Calculated properties

Ag4(AsO4)Cl [I-4] by r2SCAN => electronic permittivity by r2SCAN 4.87
CaZnF4 [I41/a] by r2SCAN => electronic permittivity by r2SCAN 2.27
SrBeO2 [I-42d] by r2SCAN => electronic permittivity by r2SCAN 3.51
NaSiBO4 [I-4] by r2SCAN => electronic permittivity by r2SCAN 2.46
Zn4N2ICl [Pmn2_1] by r2SCAN => electronic permittivity by r2SCAN 5.06
LiSbS2 [Pnma] by r2SCAN => electronic permittivity by r2SCAN 7.00
CaSiO2(OH)2 [Cc] by r2SCAN => electronic permittivity by r2SCAN 2.78
NaSrCuC4 [Cm] by r2SCAN => electronic permittivity by r2SCAN 4.26
orthorhombic KClO4 by r2SCAN => electronic permittivity by r2SCAN 2.19
chalcopyrite In0.5Ga0.5P [I-42d] by r2SCAN => electronic permittivity by r2SCAN 9.63
PbIBr [Pnma] by r2SCAN => electronic permittivity by r2SCAN 6.77
K2PdO2 [Immm] by r2SCAN => electronic permittivity by r2SCAN 4.03
ordered In0.5Al0.5Cl2 [Pnma] by r2SCAN => electronic permittivity by r2SCAN 3.15
InCl [R3] by r2SCAN => electronic permittivity by r2SCAN 6.43
Cs2RbCl3 [Immm] by r2SCAN => electronic permittivity by r2SCAN 2.34
CsAg3S2 [P-3m1] by r2SCAN => electronic permittivity by r2SCAN 4.36